Computed values

With PBEsol, we obtain for Fe2Pt3Ni3 (Pmm2) a lattice constant a of 3.642 angstrom, a b-axis lattice constant of 5.289 angstrom, a cell parameter along the c axis of 5.240 angstrom, a D_calc of 14.36 g/cm^3, an avg. NN distance r_NN of 2.497 angstrom and a minimum first-shell distance around Pt of 2.464 angstrom. With PBE, we obtain for Hf4ZrCoBi9 (P4/n) a lattice constant a of 9.286 angstrom and a cell parameter along the c axis of 8.892 angstrom. With PBE+D3(BJ), we obtain for TaNbS2Te2 (P-6m2) a lattice constant a of 3.444 angstrom, a cell parameter along the c axis of 12.27 angstrom, a D_calc of 7.811 g/cm^3, an avg. NN distance r_NN of 2.631 angstrom, a minimum first-shell distance around Te of 2.769 angstrom and a distance from Te to its farthest first-shell neighbor of 2.769 angstrom. Calculations on P4S5 (P21/m) with r²SCAN+D3(BJ) yield a lattice constant a of 6.363 angstrom, a b-axis lattice constant of 10.85 angstrom, a cell parameter along the c axis of 6.599 angstrom, a D_calc of 2.305 g/cm^3, an avg. NN distance r_NN of 2.107 angstrom and a β (conventional cell) of 115.9 degrees. Measurements on it find a density of 2.26 g/cm³ (β, single crystal, X-ray density, X-ray diffraction).